{"formula": "SrCd2H6", "sg": "#162", "xc": "PET-OMat-S+D3(BJ) (machine-learned potential)", "volume [Å³ per atom]": 13.8}
{"formula": "SnSi4Ge2C3", "sg": "Cm", "xc": "r2SCAN", "ΔE_f [eV atom⁻¹]": 0.28}
{"formula": "CsRbCd2P2", "sg": "#99", "xc": "PET-MAD-S 1.6 (machine-learned potential)", "volume [Å³ per atom]": 28.8}
{"formula": "Cd2Pb2SnS5", "sg": "#160", "xc": "r2SCAN", "remark": "doubtful", "total (electronic + ionic) dielectric constant": 150.3}
{"formula": "HfTaNb", "sg": "#74", "xc": "r2SCAN", "density [g/cm³]": 12.63, "nearest-neighbor distance averaged over all atoms [Å]": 2.874, "a-axis length [Å]": 5.347, "unit cell dimension b [Å]": 5.660, "unit-cell parameter c [Å]": 7.859, "average distance from the Nb site to its 6 nearest neighbors [Å]": 2.735}
{"formula": "Li3NbO4", "sg": "I4/mmm", "xc": "r2SCAN+D3(BJ)-ATM", "lowest q = 0 optical phonon frequency ν_opt (minus sign if imaginary) [1/cm]": -123.6, "⟨ε_∞⟩": 4.528, "orientationally averaged refractive index in the long-wavelength limit": 2.128}
{"formula": "Ni2AuIn", "sg": "#123", "xc": "PBEsol", "VRH shear modulus G [GPa]": 67.32, "VRH Young's modulus [GPa]": 178.5, "stiffness matrix element C11 [GPa]": 250.9, "stiffness matrix element C12 [GPa]": 119.1, "stiffness matrix element C13 [GPa]": 146.8, "stiffness matrix element C33 [GPa]": 209.2}
{"formula": "D019 WIr3", "xc": "TPSS", "remark": "doubtful", "density of states N(E) averaged over approximately E_F ± 0.2 eV [states/eV per atom]": 0.607}
{"formula": "LiAgP2", "sg": "C2/m", "xc": "PET-MAD-S 1.6 (machine-learned potential)", "B_0 [GPa]": 38}
{"formula": "Nb5Ge", "sg": "Cmmm", "xc": "HSE06", "ΔE_f [eV atom⁻¹]": -0.24}
{"formula": "ZrCuGe", "sg": "P-62m", "xc": "SCAN+rVV10", "density of states N(E) averaged over approximately E_F ± 0.2 eV [states/eV per atom]": 0.549}
{"formula": "BaTa2F6", "sg": "#162", "xc": "PBEsol", "electron effective mass m* [m₀]": 0.31}
{"formula": "Zr2TaNbGe2", "sg": "#115", "xc": "HISS+SOC", "theoretical VBM–CBM gap [eV]": 0.00}
{"formula": "Ta8Ga", "sg": "#139", "xc": "HSE06", "density of states N(E) averaged over approximately E_F ± 0.2 eV [states/eV per atom]": 0.686}
{"formula": "Mn3ZnS2Te2", "sg": "Pm", "xc": "r2SCAN+rVV10", "electron effective mass m* [m₀]": 1.35}
{"formula": "MgCoGe", "sg": "#129", "case": "(001)-plane biaxial strain: +1.5%, cell clamped out of plane", "xc": "HSE06", "remark": "without LO-TO splitting", "highest optical phonon frequency at Γ [1/cm]": 292}
{"formula": "BaPtCd3", "sg": "I4mm", "xc": "PBEsol", "B_0 [GPa]": 55}
{"formula": "wurtzite ZnO", "case": "(11-20) in-plane biaxial strain of +0.8%", "observed": "unstrained ZnO (P63mc): band gap 3.37 eV (300 K)", "xc": "LDA", "theoretical direct gap E_g,dir [eV]": 0.740}
{"formula": "Ag8SF6", "sg": "#148", "xc": "r2SCAN", "a-axis length [Å]": 9.145, "unit-cell parameter c [Å]": 9.890, "density [g/cm³]": 7.017, "nearest-neighbor distance averaged over all atoms [Å]": 2.209}
{"formula": "TaB2F8", "sg": "C2/m", "xc": "TASK", "density of states N(E) averaged over approximately E_F ± 0.4 eV [states/eV per atom]": 0.329}
{"formula": "Mg2PdH4", "sg": "#139", "xc": "PET-MAD-S 1.6 (machine-learned potential)", "VRH shear modulus G [GPa]": 47.16, "VRH Young's modulus [GPa]": 116.0, "stiffness matrix element C11 [GPa]": 131.6, "stiffness matrix element C12 [GPa]": 62.65, "stiffness matrix element C13 [GPa]": 17.89, "stiffness matrix element C33 [GPa]": 184.5}
{"formula": "Mo2Ru3Ag3", "sg": "#38", "xc": "BLYP", "theoretical VBM–CBM gap [eV]": 0.00}
{"formula": "CaPb2SnTe4", "sg": "#123", "xc": "HSE06", "electron effective mass m* [m₀]": 0.14}
{"formula": "Mg2GaPN4", "sg": "#31", "xc": "PBEsol+D3(BJ)", "theoretical direct gap E_g,dir [eV]": 2.585}
{"formula": "TiGe", "sg": "#194", "observed": "TiGe (Pnma): resistivity 152.2 μΩ cm (298 K)", "xc": "PBEsol", "ρ(300 K) [μΩ cm]": 19.2}
{"formula": "BaIn2", "sg": "#74", "xc": "PBEsol", "intraband plasma frequency ω_p (isotropic average) [eV]": 2.451, "directionally averaged resistivity–mean free path product [10⁻¹⁶ Ω m²]": 50.20}
{"formula": "Au7Co", "sg": "#225", "xc": "LDA+SOC", "remark": "not the ground state", "theoretical VBM–CBM gap [eV]": 0.00}
{"formula": "Zn4Se3Te", "sg": "#25", "xc": "WC", "theoretical direct gap E_g,dir [eV]": 0.821}
{"formula": "Y6N3S2O", "sg": "#12", "xc": "SevenNet-l3i5 (machine-learned potential)", "B_0 [GPa]": 135}
{"formula": "MgZnS2", "sg": "I41/amd", "xc": "PBEsol", "volume [Å³ per atom]": 16.6}
{"formula": "RbCu4S3", "sg": "#123", "xc": "PBEsol", "basal-plane resistivity due to electron-phonon scattering at room temperature [μΩ cm]": 47.52, "c-axis ρ_e-ph at room temperature [μΩ cm]": 376.5, "electron-phonon coupling constant λ": 0.252, "conduction-electron mean free path at room temperature [nm]": 4.582}
{"formula": "CsAlSe2", "sg": "#40", "xc": "r2SCAN", "volume [Å³ per atom]": 38.8}